Simulation summary

bare Ir(111), Cl atom (bonded to Si, and to Ir of the surface) of intact adsorbed SiCl2, coverage 0.98 per nm²
functional: PBEsol ΔSCF on r²SCAN+rVV10 geometries
remark: not checked against measurements; at best metastable, as a reacted form is lower
BE(Cl 2p3/2) + Φ(adsorbate-free surface) − BE(Cl 2p3/2, Cl bonded to Si in SiCl2 gas): -1.72 eV

hydroxyl-terminated alpha-Al2O3(1-102) with 4.1 terminal and 4.1 bridging OH groups per square nanometer, Cl atom (bonded to Al of the surface; accepting 2 H bonds from O) of reacted SiMe3Cl (split into C3H9Si (on O) and Cl (on Al)), 0.82 nm⁻² coverage
functional: PBEsol ΔSCF on r²SCAN+rVV10 geometries
remark: not checked against measurements; other products may be lower
Cl 2p3/2 binding energy shift relative to Cl bonded to Si in gas-phase trimethylchlorosilane: -1.68 eV

clean 4H-SiC (11-20), Cl atom (bonded to Hf; Cl-Hf 2.33 Å) of intact adsorbed HfCl4, 0.93 nm⁻² coverage
functional: PBEsol ΔSCF on r²SCAN+rVV10 geometries
remark: not checked against measurements
Cl 2p3/2 XPS chemical shift referenced to the Cl atom bonded to Hf in the free HfCl4 molecule: -1.62 eV

F-terminated Si(100)-(2×1) (one F per dimer atom), Cl atom (bonded to Al; Cl-Al 2.12 Å; one of 2 alike) of intact adsorbed AlCl3, 0.85 nm⁻² coverage
functional: r²SCAN ΔSCF on r²SCAN+rVV10 geometries
remark: not checked against measurements; at best metastable, as a reacted form is lower
Cl 2p3/2 XPS chemical shift referenced to the Cl atom bonded to Al in the free AlCl3 molecule: -1.48 eV
Cl 2p3/2 binding-energy shift excluding final-state relaxation, relative to Cl bound to Al in gaseous AlCl3: 0.32 eV
core-hole screening part of the Cl 2p3/2 CLS relative to Cl bonded to Al in an isolated AlCl3 molecule: -1.80 eV